Simulation summary

HoNiBi [F-43m] by v2-sregTM → total magnetic moment per atom 1.3 μB/atom